Computed values

NpNaCO5 [Pmn2_1, #31], (100) surface plane, film thickness 9.7 Å by DFT (PBEsol) → net magnetic moment 0.2 μB per atom